According to r2SCAN with the gap of HSE06, with independent particles, Re$_{2}$La$_{3}$O$_{10}$ (C2/m) has a film's extinction coefficient k at 248 nm of 1.14 and a film's refractive index n at 248 nm of 2.07. According to r2SCAN with the gap of HSE06, with independent particles, Sr2GdBiO6 (P21/c) has a film's extinction coefficient k at 248 nm of 0.76 and a film's refractive index n at 248 nm of 1.92.